According to transition-state theory on rev-vdW-DF2//r²SCAN+rVV10, the reaction Zr(NMe2)4 → C8H23N4Zr* + H* (by C-H scission; Zr(NMe2)4 = tetrakis(dimethylamido)zirconium) at a full inhibitor layer of butanethiol (bound by BuSH → C4H9S* + ½ H2; 6.1 per nm²) on bare W(110) (1.48 nm² cell, gas at 10 Pa) (remark: not checked against measurements; from a constrained structure, not a true saddle; the final products' energy is unknown; with estimated vibrations) has a log10 of the site-normalized net reaction rate in s⁻¹ at 150 °C, with competing channels neglected of -88.2, a log10 of the site-normalized net reaction rate in s⁻¹ at 250 °C, with competing channels neglected of -72.7 and a log10 of the site-normalized net reaction rate in s⁻¹ at 350 °C, with competing channels neglected of -62.1.

According to transition-state theory on r²SCAN+rVV10, the reaction [C4H9S]* + Si(OH)(OtBu)3 → OH* + [C4H9S]Si(OtBu)3 (Si(OH)(OtBu)3 = tris(tert-butoxy)(hydroxy)silane) at a full inhibitor layer of butanethiol (bound by BuSH → C4H9S* + ½ H2; 6.1 per nm²) on clean Cu(111) surface (1.48 nm² cell, gas at 10 Pa) (remark: not checked against measurements; a surface atom is drawn up, over an unknown barrier; an inhibitor lifts off the surface, over an unknown barrier; from a constrained structure, not a true saddle; with estimated vibrations) has a log10(A / s⁻¹) for the reaction from the adsorbed state at 250 °C of 14.1 and a log10(k/s⁻¹) from the adsorbed state at 250 °C of -34.5.

At the transition-state theory on HSE06-D3(BJ)//r²SCAN+rVV10 level, RuO4 adsorbed on chlorinated (-111) surface of monoclinic HfO2 with terminal and bridging Cl coverages of 2.3 and 6.9 nm⁻², respectively (1.31 nm² cell) (remark: not checked against measurements; includes the strain of a crowded layer) shows an Arrhenius E_des for intact molecular desorption at 250 °C of 0.35 eV, a base-10 logarithm of the rate constant for desorption of the intact molecule in s⁻¹ at 150 °C of 10.8, a base-10 logarithm of the rate constant for desorption of the intact molecule in s⁻¹ at 250 °C of 11.6, a base-10 logarithm of the rate constant for desorption of the intact molecule in s⁻¹ at 350 °C of 12.2 and a base-10 logarithm of the rate constant for desorption of the intact molecule in s⁻¹ at 450 °C of 12.5.

At the rev-vdW-DF2//r²SCAN+rVV10 level, the reaction Hf(MeCp)2Me2 → HfC7H10* + C6H7* + CH3* (in which further bonds part too; Hf(MeCp)2Me2 = dimethylbis(methylcyclopentadienyl)hafnium) on clean Ru(0001) surface (1.57 nm² cell) (remark: not checked against measurements; other bonds change too) shows a ΔE, separated reactants → adsorbed products, annealed surface of -3.84 eV.